{"compound": "Al4MgCa", "space_group": "F-43m", "method": "r2SCAN meta-GGA", "lowest optical phonon frequency at Γ (imaginary shown as negative) [cm-1]": 155.8}
{"compound": "Ru2AlLaO6", "space_group": "R3", "method": "SevenNet-0 (machine-learned potential)", "polycrystalline shear modulus in the Voigt-Reuss-Hill approximation [GPa]": 52.03, "E_Hill [GPa]": 141.5, "elastic modulus C11 [GPa]": 254.8, "elastic modulus C12 [GPa]": 161.3, "elastic modulus C13 [GPa]": 120.7, "elastic modulus C33 [GPa]": 213.7}